Relaxed structures from a DFT study of interstitial Cl in BiSbTe3 (P2/m)

They can include metastable forms and reference structures, such as a clean host or a free molecule. Learned potentials proposed many of the starting structures, and made any amorphous part.

A periodic cell (Bi10ClSb10Te30, charge -1), relaxed in r2SCAN+rVV10:
51
Lattice="-7.5259 8.6777 0.0044 5.0161 4.3389 10.3884 2.5098 8.6777 -10.3928" pbc="T T T"
Sb 1.245 10.927 -8.429
Bi -2.556 12.964 -8.436
Te 0.141 8.637 -6.74
Te 0.033 13.061 -6.727
Te -3.929 15.013 -6.746
Cl -2.489 17.359 -5.209
Te -1.238 6.493 -3.762
Te -1.266 10.821 -3.75
Te -5.087 13.037 -3.655
Te 2.482 12.979 -3.676
Te 2.251 8.675 -3.624
Te -1.143 14.918 -3.639
Bi -2.484 17.317 -2.197
Sb 1.186 6.493 -1.988
Bi -2.522 8.647 -2.027
Sb -6.281 10.847 -1.969
Sb 1.217 10.83 -1.98
Bi 5.072 13.072 -1.966
Sb 1.265 15.109 -1.977
Bi -2.508 12.909 -1.937
Te 3.751 10.807 -0.128
Te -3.716 15.281 -0.083
Te -0.048 17.328 -0.082
Te -0.022 4.3 -0.039
Te 0.004 8.673 -0.013
Te 0.031 13.056 0.02
Te 3.761 15.19 -0.011
Te -3.747 6.551 0.117
Te -7.473 8.705 0.08
Te -3.805 10.739 0.077
Bi 2.514 4.434 1.926
Sb 6.267 10.786 1.917
Sb -1.213 6.521 1.957
Bi 2.529 8.704 2.01
Sb -1.171 10.859 1.966
Bi 2.561 13.012 2.018
Sb -1.241 15.183 1.961
Bi -5.038 8.711 2.214
Te 1.13 2.437 3.633
Te -2.231 8.683 3.604
Te -2.429 12.982 3.642
Te 1.271 6.53 3.731
Te 5.094 8.656 3.67
Te 1.251 10.862 3.748
Te 1.227 15.138 3.728
Te 3.791 6.553 6.649
Te -0.132 8.721 6.731
Te -3.597 11.016 6.745
Te -0.072 13.037 6.708
Bi 2.464 8.684 8.357
Sb -1.247 10.91 8.456

A periodic cell (Bi10ClSb10Te30, atomic moments summing to 0.6 μB), relaxed in r2SCAN+rVV10 with forces of up to 0.17 eV/Å left:
51
Lattice="-7.5259 8.6777 0.0044 5.0161 4.3389 10.3884 2.5098 8.6777 -10.3928" pbc="T T T"
Te 2.48 8.738 -10.361
Sb 0.941 10.869 -8.502
Bi -2.633 13.065 -8.346
Te -0.091 13.079 -6.755
Te -0.005 8.68 -6.722
Te -3.86 15.257 -6.675
Cl 2.624 11.35 -6.412
Te -1.187 6.485 -3.808
Te -1.208 10.857 -3.787
Te -1.253 15.237 -3.787
Te 2.403 8.705 -3.693
Te -5.113 13.05 -3.713
Te 2.378 13.097 -3.645
Sb -6.276 10.811 -2.054
Bi -2.508 12.991 -2.061
Sb 1.239 6.487 -2.017
Bi -2.459 8.64 -2.049
Sb 1.221 10.839 -1.986
Bi 4.975 13.058 -1.954
Sb 1.162 15.212 -2.049
Bi -2.552 17.349 -1.984
Te -3.743 10.836 -0.06
Te 0.044 4.288 0.032
Te -3.557 6.368 -0.05
Te 0.016 8.679 0.014
Te 3.709 10.843 0.009
Te -0.015 13.072 -0.047
Te 3.663 15.232 -0.007
Te -0.047 17.426 -0.022
Te 3.744 6.465 0.05
Bi -4.97 8.474 1.759
Sb -1.125 6.338 1.916
Sb -1.2 10.869 1.929
Sb 6.228 10.861 1.953
Bi 2.428 13.001 2.034
Sb -1.201 15.253 1.974
Bi 2.67 4.269 2.092
Bi 2.482 8.638 2.071
Te -2.441 8.742 3.615
Te 5.11 8.682 3.682
Te -2.272 13.11 3.659
Te 1.268 6.426 3.786
Te 1.179 10.839 3.765
Te 1.204 15.205 3.778
Te -4.902 10.372 3.979
Te 3.825 6.417 6.576
Te -0.093 8.712 6.696
Te -0.052 13.002 6.722
Te -3.58 10.922 6.9
Bi 2.564 8.605 8.263
Sb -1.185 10.831 8.531

A periodic cell (Bi10ClSb10Te30, charge +1), relaxed in r2SCAN+rVV10 with forces of up to 0.15 eV/Å left:
51
Lattice="-7.5259 8.6777 0.0044 5.0161 4.3389 10.3884 2.5098 8.6777 -10.3928" pbc="T T T"
Bi -2.409 13.064 -8.538
Sb 1.314 10.83 -8.384
Te 0.138 8.571 -6.771
Te 0.077 12.968 -6.731
Te 3.722 10.814 -6.603
Te -3.819 15.11 -6.643
Te -4.016 11.87 -6.31
Te -1.191 15.105 -3.813
Te -1.206 6.524 -3.722
Te 2.377 8.639 -3.67
Te -1.192 10.887 -3.728
Te 2.415 12.99 -3.694
Te -5.203 13.115 -3.481
Bi -2.447 17.247 -2.173
Bi -2.541 8.685 -2.056
Bi 5.037 12.956 -2.095
Sb 1.214 10.852 -1.97
Bi -2.465 13.007 -1.994
Sb 1.271 15.155 -1.976
Sb 1.175 6.589 -1.885
Sb -6.333 10.825 -1.868
Te 3.806 10.696 -0.065
Te -0.008 17.296 -0.053
Te -3.749 6.565 -0.028
Te -0.091 8.74 0.045
Te -3.793 10.846 0.037
Te 0.002 13.02 0.038
Te 7.504 12.973 0.006
Te 3.767 15.123 -0.018
Te -3.709 15.168 0.046
Te -0.03 4.348 0.074
Bi 2.656 12.689 1.769
Sb -1.254 6.529 2.035
Bi 2.394 8.563 1.988
Bi -4.983 8.725 1.988
Sb 6.329 10.815 1.983
Sb -1.235 10.883 2.035
Bi 2.485 4.332 2.077
Sb -1.33 15.309 2.062
Te -2.454 8.672 3.722
Te 4.953 8.722 3.675
Te 1.214 10.705 3.702
Te -2.416 13.065 3.737
Te 1.17 6.473 3.805
Cl 1.788 13.858 4.182
Te 3.809 6.503 6.649
Te -3.707 10.818 6.58
Te -0.085 8.682 6.713
Te -0.187 13.035 6.792
Bi 2.524 8.647 8.353
Sb -1.307 10.798 8.431

A periodic cell (Bi10ClSb10Te30, charge +1), relaxed in r2SCAN+rVV10:
51
Lattice="-7.5259 8.6777 0.0044 5.0161 4.3389 10.3884 2.5098 8.6777 -10.3928" pbc="T T T"
Sb 1.346 10.73 -8.465
Bi -2.538 12.979 -8.411
Te 0.098 8.636 -6.757
Te 0.078 12.697 -6.679
Te 3.741 10.804 -6.616
Te -4.068 14.979 -6.617
Te -0.435 16.463 -5.878
Te -1.186 6.545 -3.837
Te -1.28 10.802 -3.796
Te 2.507 13.113 -3.779
Te 2.428 8.695 -3.735
Te -5.174 12.978 -3.73
Te -1.197 15.074 -3.631
Bi -2.521 8.622 -2.073
Sb -6.318 10.802 -2.073
Sb 1.216 10.839 -2.055
Bi 5.067 13.01 -2.116
Sb 1.483 15.31 -2.135
Sb 1.239 6.595 -2.008
Bi -2.71 12.785 -2.005
Bi -2.504 17.432 -2.033
Te 0.031 8.758 -0.193
Te 0.152 13.3 -0.24
Te -3.82 10.848 -0.095
Te 3.702 10.866 -0.097
Te 3.861 15.239 -0.066
Te 0.04 17.399 -0.079
Te -3.763 6.503 -0.012
Te -7.423 8.606 0.031
Te -3.768 15.181 -0.043
Te -0.06 4.439 0.096
Sb -0.944 11.391 1.654
Bi 2.4 8.644 1.903
Sb 6.192 10.792 1.868
Bi 2.558 13.123 1.949
Bi 2.507 4.312 1.978
Sb -1.24 15.31 1.954
Sb -1.352 6.206 2.191
Bi -5.142 8.42 2.328
Cl -2.099 9.307 2.498
Te 4.994 8.67 3.614
Te 1.205 10.943 3.608
Te -2.352 13.079 3.593
Te 1.2 6.481 3.719
Te 1.204 15.184 3.717
Te 0.015 8.839 6.547
Te 3.81 6.522 6.551
Te -3.692 10.865 6.576
Te -0.122 13.081 6.645
Bi 2.557 8.74 8.286
Sb -1.209 10.855 8.372

A periodic cell (Bi10ClSb10Te30, charge -1), relaxed in r2SCAN+rVV10:
51
Lattice="-7.5259 8.6777 0.0044 5.0161 4.3389 10.3884 2.5098 8.6777 -10.3928" pbc="T T T"
Sb 1.302 10.892 -8.484
Bi -2.458 12.972 -8.431
Te 0.117 8.861 -6.805
Te 0.147 12.993 -6.763
Te -3.554 15.186 -6.759
Te 3.749 10.824 -6.697
Cl 1.454 6.504 -5.039
Te -1.226 15.18 -3.785
Te -1.449 6.456 -3.724
Te -1.104 10.812 -3.734
Te 2.433 13.071 -3.677
Te 2.52 8.99 -3.617
Te -5.056 12.644 -3.59
Sb 1.2 6.442 -2.282
Bi -2.473 8.668 -1.987
Bi -2.449 12.95 -2.039
Bi 5.075 12.969 -2.041
Sb 1.209 15.16 -2.01
Bi -2.491 17.37 -2.005
Sb -6.247 10.694 -1.906
Sb 1.308 10.934 -1.896
Te 0.092 4.427 -0.128
Te 0.088 8.618 -0.109
Te -3.782 15.173 -0.071
Te -3.711 6.483 -0.022
Te -3.688 10.876 -0.006
Te 0.008 13.04 0.021
Te 3.764 15.093 -0.044
Te 3.834 10.844 0.059
Te 0 17.355 0.068
Te -0.022 21.542 0.065
Sb -1.164 6.496 1.924
Sb -1.281 15.126 1.918
Bi 2.526 4.335 1.992
Bi 2.562 8.636 2.016
Bi -4.907 8.692 1.963
Sb -1.155 10.818 1.96
Sb 6.358 10.844 2.006
Bi 2.508 13.051 2.043
Te 5.089 8.504 3.65
Te -2.384 12.932 3.647
Te 1.233 6.474 3.741
Te -2.351 8.646 3.651
Te 1.195 15.21 3.725
Te 1.247 10.822 3.753
Te 3.863 6.467 6.649
Te -3.657 10.818 6.616
Te -0.084 8.633 6.691
Te -0.074 12.966 6.726
Bi 2.488 8.59 8.388
Sb -1.263 10.781 8.39

A periodic cell (Bi10ClSb10Te30, charge -1), relaxed in r2SCAN+rVV10:
51
Lattice="-7.5259 8.6777 0.0044 5.0161 4.3389 10.3884 2.5098 8.6777 -10.3928" pbc="T T T"
Sb 1.336 10.853 -8.4
Bi -2.533 13.03 -8.388
Te 0.121 8.689 -6.714
Te 0.1 12.945 -6.734
Te 3.761 10.834 -6.62
Te -3.826 15.181 -6.635
Te -1.244 6.513 -3.777
Te -1.188 10.854 -3.764
Te 2.385 8.666 -3.686
Te 2.4 13.003 -3.657
Te -5.115 13.084 -3.663
Te -1.192 15.181 -3.72
Te -1.431 19.494 -3.672
Sb 1.178 6.498 -1.999
Bi -2.536 8.707 -2.027
Sb 1.204 10.82 -1.97
Bi -2.485 13 -2.008
Bi 5.008 13.015 -1.988
Bi -2.581 17.312 -1.993
Sb -6.231 10.909 -1.928
Sb 1.258 15.098 -1.928
Te -3.812 6.499 -0.077
Te 0.056 17.477 -0.095
Te 0.005 4.328 -0.011
Te 3.72 6.454 -0.022
Te 3.761 10.844 -0.004
Te 3.805 15.24 0.013
Te -0.046 8.71 0.087
Te -3.712 10.85 0.067
Te -0.055 12.899 0.092
Sb -1.293 6.427 1.91
Sb -1.258 15.285 1.917
Bi 2.483 4.393 2.035
Bi -4.991 8.645 2.016
Bi 2.512 8.673 1.977
Sb 6.319 10.877 1.965
Bi 2.577 13.059 1.986
Sb -1.186 10.87 2.083
Te -2.471 8.435 3.629
Te 5.123 8.693 3.644
Te -2.427 13.284 3.584
Te 1.147 6.54 3.726
Te 1.43 10.875 3.668
Te 1.192 15.192 3.711
Cl -1.285 10.84 5.164
Te 3.868 6.464 6.647
Te -0.039 13.224 6.741
Te -0.08 8.426 6.791
Bi 2.535 8.616 8.341
Sb -1.323 10.822 8.319
Te -2.466 12.981 10.298

A periodic cell (Bi10ClSb10Te30, charge +1), relaxed in r2SCAN+rVV10:
51
Lattice="-7.5259 8.6777 0.0044 5.0161 4.3389 10.3884 2.5098 8.6777 -10.3928" pbc="T T T"
Bi -2.555 13.042 -8.314
Sb 1.277 10.896 -8.243
Te 0.075 8.719 -6.57
Te 0.114 13.013 -6.606
Te -3.806 15.263 -6.606
Cl 2.424 11.677 -3.919
Te 2.633 14.347 -3.887
Te -1.179 6.464 -3.767
Te -1.241 10.783 -3.731
Te -5.024 13.022 -3.698
Te -1.148 15.237 -3.65
Te 2.351 8.484 -3.607
Bi 5.046 13.212 -2.118
Sb 1.242 6.348 -1.957
Bi -2.526 8.595 -2.047
Sb -6.158 10.881 -1.976
Bi -2.431 13 -2.016
Bi -2.539 17.417 -2.01
Sb 1.109 10.52 -1.877
Sb 1.117 15.311 -1.648
Te 3.764 10.963 -0.067
Te -3.762 6.45 -0.003
Te -0.011 8.577 0.021
Te -3.658 10.808 -0.005
Te 0.048 13.001 0.032
Te -3.704 15.193 -0.016
Te -0.007 4.247 0.088
Te 3.778 15.225 0.093
Te -0.074 17.513 0.151
Bi 2.576 4.312 1.915
Bi 2.601 8.79 1.91
Bi -4.954 8.664 1.983
Sb -1.233 15.16 2.035
Sb -1.238 6.466 2.067
Sb -1.182 10.843 2.072
Sb 6.247 10.887 2.099
Bi 2.545 13.069 2.094
Te 1.364 6.554 3.55
Te 1.333 2.138 3.686
Te -2.389 8.655 3.747
Te 5.107 8.673 3.701
Te -2.389 12.979 3.707
Te 1.267 10.822 3.781
Te 1.214 15.205 3.808
Te 4.004 6.585 6.626
Te 0.022 8.56 6.69
Te -3.726 10.925 6.677
Te -0.095 13.012 6.721
Bi 2.582 8.665 8.367
Sb -1.359 10.982 8.562
Te -2.504 13.019 10.32

A periodic cell (Bi10ClSb10Te30, charge +1), relaxed in r2SCAN+rVV10:
51
Lattice="-7.5259 8.6777 0.0044 5.0161 4.3389 10.3884 2.5098 8.6777 -10.3928" pbc="T T T"
Te -4.933 17.277 -10.363
Sb 1.186 10.693 -8.491
Bi -2.497 13.065 -8.3
Te 0.129 12.803 -6.767
Te 0.049 8.638 -6.693
Te 3.552 10.846 -6.673
Te -3.851 15.222 -6.609
Te -1.208 6.484 -3.8
Te -1.229 10.828 -3.774
Te -5.104 12.995 -3.75
Te 2.414 8.667 -3.689
Te 2.428 13.005 -3.699
Te -1.308 15.165 -3.699
Te -1.334 19.569 -3.556
Sb 1.225 6.448 -2.06
Sb -6.274 10.75 -2.147
Sb 1.206 15.14 -2.091
Bi -2.469 8.627 -2.032
Sb 1.23 10.796 -2.025
Bi -2.541 12.96 -2.015
Bi 4.963 13.08 -1.911
Bi -2.566 17.309 -1.916
Te 0.008 4.188 -0.087
Te 0.059 13.137 -0.122
Te -3.762 6.48 -0.009
Te 3.728 6.452 0.007
Te -0.017 8.609 -0.02
Te -3.774 10.791 -0.035
Te 3.721 10.849 0.033
Te 3.696 15.26 -0.012
Te -0.021 17.336 0.041
Sb -1.104 10.914 1.717
Sb -1.149 6.129 1.755
Sb -1.143 15.328 1.863
Bi 2.483 4.295 2.028
Bi 2.508 8.644 2.033
Sb 6.26 10.854 2.01
Bi 2.49 13.054 2.017
Bi -5.079 8.789 2.095
Te 1.168 6.449 3.705
Cl -2.568 7.317 3.715
Te 5.109 8.638 3.669
Te 1.22 10.86 3.657
Te -2.463 12.862 3.679
Te 1.177 15.201 3.756
Te -2.602 9.968 3.96
Te 3.769 6.434 6.607
Te -0.099 8.726 6.578
Te -0.086 12.946 6.618
Bi 2.468 8.66 8.313
Sb -1.221 10.813 8.309

A periodic cell (Bi20ClSb20Te60, charge +1), relaxed in r2SCAN+rVV10:
101
Lattice="10.0357 4.3389 -10.3972 -2.5098 13.0166 10.3928 12.5419 4.3389 10.384" pbc="T T T"
Te 7.557 4.359 -6.686
Te 12.583 6.016 -6.419
Cl 10.181 7.056 -6.39
Te 10.027 4.39 -3.668
Te 6.373 6.546 -3.734
Te 9.99 8.811 -3.592
Te 14.011 6.576 -3.497
Bi 5.065 4.337 -2.042
Sb 8.793 6.546 -1.985
Bi 12.535 8.718 -1.904
Sb 8.782 10.88 -1.904
Sb 16.335 6.481 -1.776
Te 3.804 2.139 -0.059
Te 7.582 4.389 -0.049
Te 11.315 6.526 0.03
Te 7.558 8.735 -0.01
Te 22.536 8.697 -0.004
Te 11.296 10.899 0.007
Te 18.734 10.85 0.014
Te 14.972 13.052 0
Te 3.767 6.458 0.07
Te 15.071 8.714 0.057
Te 7.513 13.069 0.051
Bi 10.017 17.136 1.735
Sb 13.799 15.049 1.793
Sb 21.004 10.873 1.863
Bi 2.685 4.283 2.03
Bi 10.04 4.33 2.036
Sb 13.825 6.502 2.016
Sb 6.355 6.557 1.984
Bi 10.043 8.696 2.026
Sb 6.288 10.86 2.003
Bi 17.436 13.055 2.022
Sb 6.268 15.171 2.034
Bi 2.498 8.64 2.078
Bi 17.506 8.634 2.121
Sb 13.791 10.815 2.068
Bi 9.986 12.985 2.064
Te 5.226 4.408 3.632
Te 19.951 13.068 3.636
Te 1.212 6.43 3.735
Te 5.115 8.668 3.694
Te 12.602 8.666 3.726
Te 5.111 13.005 3.738
Te 12.606 13.028 3.669
Te 8.76 15.188 3.736
Te 16.148 15.214 3.715
Te 12.593 17.518 3.67
Te 8.751 6.526 3.752
Te 16.234 6.47 3.817
Te 8.726 10.841 3.778
Te 16.212 10.86 3.798
Te 3.828 6.435 6.545
Te 3.856 10.847 6.567
Te 3.869 15.213 6.624
Te 7.466 4.332 6.716
Te 11.353 6.517 6.655
Te -0.101 8.687 6.663
Te 7.498 8.695 6.696
Te 14.997 8.705 6.72
Te 11.376 10.857 6.678
Te 7.507 13.042 6.708
Te 14.987 13.029 6.741
Te 11.381 15.222 6.668
Te 18.876 15.22 6.682
Te 14.979 17.39 6.781
Sb 6.201 6.466 8.196
Bi 2.501 8.645 8.217
Bi 10.039 4.331 8.334
Sb -1.292 10.841 8.346
Bi 2.551 12.995 8.298
Sb 13.81 6.512 8.385
Bi 10.084 8.68 8.405
Sb 13.774 10.835 8.448
Sb 6.28 10.867 8.356
Bi 10.065 13.03 8.389
Bi 17.589 13.042 8.35
Sb 6.296 15.228 8.395
Sb 13.799 15.182 8.412
Bi 17.553 17.349 8.421
Bi 10.07 17.356 8.416
Te 1.29 10.715 10.22
Te 12.565 8.656 10.417
Te 8.768 10.85 10.381
Te 5.02 13.026 10.361
Te 12.553 13.016 10.427
Te 8.796 15.193 10.41
Te 16.319 15.175 10.432
Te 12.575 17.36 10.453
Te 16.372 19.543 10.499
Sb 3.835 15.194 12.326
Sb 11.312 10.812 12.363
Bi 7.507 12.995 12.407
Sb 11.299 15.147 12.446
Bi 15.066 17.334 12.468
Te 10.085 12.981 14.082
Te 6.207 15.173 14.13
Te 10.092 17.34 14.099
Te 13.733 15.158 14.18
Te 8.801 15.182 17.029
Te 12.465 17.363 17.075

A periodic cell (Bi10ClSb10Te30, charge -1), relaxed in r2SCAN+rVV10:
51
Lattice="-7.5259 8.6777 0.0044 5.0161 4.3389 10.3884 2.5098 8.6777 -10.3928" pbc="T T T"
Sb 1.28 10.868 -8.516
Bi -2.495 12.977 -8.406
Te 0.109 12.951 -6.763
Te 0.54 8.696 -6.663
Te -3.778 15.183 -6.73
Te -1.169 6.56 -3.764
Te -1.193 10.86 -3.766
Te -1.184 15.117 -3.843
Te 2.531 8.731 -3.698
Te 2.429 13.012 -3.739
Te -5.195 13.12 -3.725
Sb -6.305 10.938 -2.062
Bi 5.037 13.021 -2.079
Sb 1.175 15.096 -2.062
Sb 1.278 6.56 -2.038
Bi -2.489 8.661 -1.999
Sb 1.309 10.84 -1.981
Bi -2.458 13.061 -2.025
Bi -2.488 17.405 -2.018
Te 3.818 10.784 -0.162
Te 0.016 4.381 -0.114
Te 3.765 6.555 -0.052
Te -3.819 10.86 -0.07
Te -0.153 12.976 -0.067
Te 3.829 15.237 -0.131
Te 0.068 17.365 -0.062
Te -3.773 6.506 -0.042
Te -0.013 8.713 -0.006
Cl 2.54 12.98 1.8
Sb -1.265 10.861 1.877
Sb 6.323 10.862 1.89
Bi 2.494 4.371 1.953
Sb -1.26 6.535 1.965
Bi -5.032 8.712 1.965
Bi 2.495 8.773 1.971
Sb -1.264 15.185 1.957
Te -2.489 8.62 3.642
Te 5.032 8.702 3.608
Te -2.419 13.044 3.621
Te 1.254 2.229 3.678
Te 1.213 6.513 3.671
Te 0.918 10.478 3.887
Te 0.983 15.568 3.919
Bi 2.538 13.011 4.352
Te 3.768 6.516 6.552
Te -3.705 10.858 6.566
Te -0.19 8.573 6.698
Te -0.062 13.047 6.672
Bi 2.433 8.57 8.368
Sb -1.298 10.789 8.37
Te -2.511 13.006 10.314

A periodic cell (Bi10ClSb10Te30, charge -1), relaxed in r2SCAN+rVV10 with forces of up to 0.11 eV/Å left:
51
Lattice="-7.5259 8.6777 0.0044 5.0161 4.3389 10.3884 2.5098 8.6777 -10.3928" pbc="T T T"
Te 2.504 8.688 -10.292
Bi -2.432 13.136 -8.367
Sb 1.293 10.902 -8.347
Te 0.182 13.121 -6.676
Te 0.059 8.653 -6.644
Te 3.692 10.837 -6.533
Te -3.774 15.176 -6.532
Bi -2.541 8.714 -4.332
Te -1.009 6.156 -3.859
Te -0.908 11.247 -3.879
Te 2.409 8.651 -3.6
Te -5.045 12.992 -3.589
Te 2.484 13.078 -3.614
Te -1.225 15.183 -3.64
Te -1.261 19.458 -3.648
Sb 1.262 6.505 -1.926
Sb -6.325 10.82 -1.878
Sb 1.252 10.832 -1.851
Bi -2.504 12.923 -1.942
Bi 5.029 12.976 -1.945
Sb 1.256 15.16 -1.941
Bi -2.508 17.324 -1.925
Cl -2.569 8.849 -1.778
Te 0.004 12.983 0.039
Te -0.064 4.323 0.088
Te -3.821 6.483 0.132
Te 3.756 6.463 0.084
Te 0.138 8.715 0.09
Te 3.809 10.838 0.093
Te 3.766 15.185 0.065
Te -0.027 17.316 0.141
Te -3.837 10.938 0.22
Sb -1.315 10.856 2.006
Bi 2.486 13.035 2.028
Bi 2.479 4.299 2.066
Sb -1.178 6.596 2.091
Bi 2.444 8.639 2.052
Bi -5.045 8.679 2.11
Sb 6.298 10.76 2.081
Sb -1.287 15.141 2.074
Te -2.532 12.969 3.729
Te 5.181 8.587 3.755
Te -2.434 8.676 3.767
Te 1.192 10.845 3.795
Te 1.175 15.16 3.778
Te 1.169 6.599 3.883
Te -0.545 12.976 6.687
Te 3.777 6.514 6.756
Te -0.112 8.739 6.791
Bi 2.49 8.711 8.449
Sb -1.28 10.816 8.552

A periodic cell (Bi20ClSb20Te60, atomic moments summing to 0.6 μB), relaxed in r2SCAN+rVV10:
101
Lattice="10.0357 4.3389 -10.3972 -2.5098 13.0166 10.3928 12.5419 4.3389 10.384" pbc="T T T"
Te 7.521 4.336 -6.679
Cl 9.975 6.991 -6.392
Te 12.663 6.188 -6.337
Te 10.05 4.391 -3.657
Te 6.379 6.539 -3.725
Te 9.993 8.788 -3.605
Te 14.052 6.56 -3.464
Bi 5.062 4.332 -2.026
Sb 8.802 6.546 -1.992
Bi 12.546 8.733 -1.915
Sb 8.775 10.878 -1.922
Sb 16.395 6.523 -1.787
Te 3.805 2.148 -0.043
Te 7.582 4.364 -0.024
Te 11.315 6.519 0.042
Te 7.567 8.731 0
Te 22.55 8.707 0.034
Te 18.704 10.821 -0.028
Te 11.286 10.896 0.015
Te 3.779 6.466 0.065
Te 15.063 8.691 0.051
Te 7.525 13.059 0.067
Sb 20.982 10.887 1.93
Bi 17.393 13.029 1.937
Bi 10.053 17.21 1.862
Bi 10.05 4.327 2.048
Sb 6.352 6.547 1.991
Sb 13.827 6.483 2.023
Bi 10.043 8.697 2.038
Sb 13.795 10.824 2.032
Sb 6.294 10.856 2.018
Sb 13.835 15.11 1.95
Sb 6.289 15.183 2.04
Bi 2.659 4.257 2.113
Bi 2.499 8.62 2.083
Bi 17.504 8.618 2.099
Bi 10.004 13.02 2.07
Te 5.25 4.383 3.631
Te 19.854 13.08 3.603
Te 12.645 17.344 3.575
Te 5.114 8.658 3.704
Te 12.614 8.679 3.712
Te 12.623 13.024 3.693
Te 16.194 15.179 3.731
Te 1.183 6.424 3.759
Te 8.751 6.512 3.763
Te 16.237 6.464 3.821
Te 8.733 10.849 3.783
Te 16.212 10.848 3.762
Te 5.127 13.001 3.752
Te 8.775 15.204 3.78
Te 3.824 6.454 6.582
Te 3.84 10.852 6.573
Te 3.871 15.201 6.643
Te 11.365 6.505 6.664
Te -0.127 8.702 6.686
Te 7.503 8.671 6.704
Te 14.997 8.697 6.737
Te 11.383 10.841 6.692
Te 7.508 13.036 6.704
Te 11.391 15.222 6.683
Te 18.876 15.192 6.69
Te 7.477 4.302 6.755
Te 14.988 13.008 6.763
Te 14.991 17.367 6.787
Bi 2.487 8.664 8.241
Sb 6.184 6.53 8.331
Bi 2.543 12.993 8.336
Bi 10.047 4.323 8.353
Sb 13.798 6.502 8.421
Bi 10.077 8.659 8.419
Sb 6.264 10.825 8.352
Sb -1.277 10.857 8.415
Bi 10.061 13.019 8.38
Bi 17.582 13.009 8.392
Sb 6.305 15.208 8.396
Sb 13.809 15.182 8.427
Bi 17.576 17.337 8.406
Bi 10.085 17.353 8.448
Sb 13.782 10.821 8.475
Te 4.941 8.653 10.271
Te 1.294 10.759 10.287
Te 12.558 8.639 10.445
Te 8.763 10.843 10.366
Te 5.042 13.013 10.358
Te 12.547 13.003 10.446
Te 8.803 15.179 10.424
Te 16.323 15.163 10.45
Te 12.585 17.342 10.481
Te 16.406 19.515 10.515
Sb 3.86 15.166 12.281
Sb 11.286 10.816 12.364
Bi 7.526 12.997 12.414
Sb 11.317 15.154 12.442
Bi 15.074 17.32 12.484
Te 10.084 12.979 14.091
Te 6.208 15.154 14.123
Te 10.1 17.335 14.116
Te 13.736 15.144 14.191
Te 8.824 15.171 17.048
Te 12.467 17.365 17.104

A periodic cell (Bi20ClSb20Te60, charge -1), relaxed in r2SCAN+rVV10:
101
Lattice="10.0357 4.3389 -10.3972 -2.5098 13.0166 10.3928 12.5419 4.3389 10.384" pbc="T T T"
Te 7.597 4.331 -6.705
Te 11.213 6.498 -6.617
Te 6.346 6.481 -3.759
Te 9.97 4.319 -3.685
Te 13.841 6.5 -3.742
Te 9.999 8.676 -3.692
Bi 5.021 4.318 -2.052
Sb 8.784 6.5 -2.018
Bi 12.573 8.689 -2.048
Sb 16.246 6.512 -1.949
Sb 8.821 10.803 -1.926
Te 3.697 2.16 -0.054
Te 0.013 0.019 0.024
Te 7.507 4.362 -0.034
Te 3.746 6.461 0.022
Te 11.308 6.556 -0.021
Te 7.548 8.656 0.033
Te 15.042 8.714 0.035
Te 18.815 10.846 -0.006
Te 7.49 13.014 -0.037
Te 15.04 12.995 -0.023
Te 11.288 15.185 -0.002
Te 11.356 10.856 0.051
Sb 13.766 15.12 1.931
Bi 2.482 4.327 2.047
Bi 10.005 4.391 1.971
Sb 6.271 6.517 2.018
Sb 13.807 6.51 2.007
Bi 2.521 8.684 2.004
Bi 17.553 8.658 2.01
Sb 13.812 10.828 1.998
Sb 6.286 10.861 1.965
Sb 21.322 10.863 2.012
Bi 10.014 13.014 2.012
Bi 17.526 12.962 1.993
Sb 6.287 15.193 1.971
Bi 10.04 17.35 2.049
Bi 10.034 8.699 2.051
Te 5.054 4.342 3.692
Te 1.214 6.514 3.741
Te 16.251 6.493 3.746
Te 5.084 8.697 3.687
Te 12.615 8.685 3.716
Te 5.092 13.022 3.675
Te 12.569 13.018 3.684
Te 20.126 13.036 3.674
Te 16.092 15.012 3.659
Te 8.706 15.185 3.748
Te 12.643 17.364 3.653
Te 8.711 6.537 3.757
Te 16.266 10.806 3.76
Te 8.702 10.87 3.753
Te 3.839 6.518 6.619
Te 11.33 6.55 6.624
Te 3.838 10.847 6.645
Te 11.345 10.861 6.638
Te 3.842 15.161 6.642
Te 7.472 4.324 6.71
Te -0.1 8.67 6.74
Te 7.457 8.687 6.71
Te 14.983 8.667 6.667
Te 7.452 13.01 6.721
Te 14.997 13.029 6.723
Te 11.324 15.178 6.652
Te 19.025 15.025 6.757
Te 14.813 17.367 6.798
Bi 17.611 17.379 8.208
Bi 2.503 8.683 8.344
Bi 10.072 4.394 8.389
Sb 6.274 6.492 8.373
Sb 13.784 6.524 8.386
Bi 10.042 8.7 8.378
Sb 6.255 10.841 8.424
Sb 13.791 10.844 8.376
Bi 2.534 13.016 8.386
Bi 10.025 13.014 8.383
Bi 17.593 12.964 8.411
Sb 6.258 15.173 8.431
Sb 13.739 15.2 8.422
Bi 10.024 17.346 8.391
Sb -1.224 10.912 8.459
Te 12.556 8.637 10.348
Te 16.327 15.212 10.344
Te 16.331 19.498 10.336
Te 8.753 10.877 10.441
Te 5.058 13.019 10.435
Te 12.548 12.975 10.384
Te 8.759 15.158 10.434
Te 12.542 17.398 10.388
Sb 11.352 10.843 12.326
Sb 3.72 15.23 12.316
Sb 11.351 15.173 12.349
Bi 15.063 17.358 12.394
Bi 7.472 12.992 12.598
Te 10.288 13.005 13.972
Te 6.052 15.356 14.019
Te 13.764 15.195 14.123
Te 10.092 17.341 14.053
Cl 7.53 13.017 15.572
Te 8.984 15.349 17.12
Te 12.52 17.351 17.095
